First-principles data

Compound; Symmetry; Case; measured; Theory; Calculated Eg [eV]
Cd4ZnS5; -; (010) film, about 10 Å thick ({110} on the underlying cubic axes); -; HSE; 2.72
tetragonal NbPd8; I4/mmm, #139; -; -; r²SCAN+D3(BJ)-ATM; 0.00
tetragonal HfMgSb; P4/nmm, #129; -; -; GGA-PBEsol; 0.00
monoclinic Br6IrK2Na; C2/m, #12; -; -; HSE; 3.18
RbMgMnCl6; C2; -; -; r²SCAN; 0.74
monteponite (cadmium oxide); -; (001) surface plane, slab thickness = 21.2 Å; CdO (Fm-3m): optical gap 2.3 eV (undoped); HSE; 0.90
rhombohedral zirconium(IV) nitride; R-3m, #166; -; "Zr3N4 (cubic Th3P4 type, I-43d): band gap 1.6 eV (direct; spectroscopy combined with theory, soft X-ray spectroscopy)"; HSE; 1.98
Sr2LaAg6; P6/mmm; (10-10) surface, 7.1 Å film; -; HISS; 0.00
tetragonal COTi4; I41md, #109; (110) surface plane, slab thickness = 7.4 Å; -; PBEsol+DMFT; 0.00
trigonal In6PtSr2; P-3m1, #164; -; -; HISS+SOC; 0.00
tetragonal AgMgRbTe2; I-4m2, #119; (100) surface plane, slab thickness = 11.2 Å; -; HSE; 1.48
FN5Y6; -; (010)-oriented slab, ~10 Å slab cut parallel to {110} of the cubic parent structure, with In occupying the outermost Y sites; -; r²SCAN; 0.00
rhombohedral Ba3La4O9; R3, #146; -; -; HSE; 4.43
SnCd3TeSe3; Fmm2; -; -; GGA-PBEsol; 0.00
Al3Au3La; -; (100)-oriented slab, about 9 Å thick, orientation given in the ordered crystal's axes, with gallium in place of the outermost aluminum; -; GGA-PBEsol; 0.00
monoclinic O3SnTa; C2, #5; (100) surface plane, slab thickness = 10.3 Å; -; HSE12; 1.52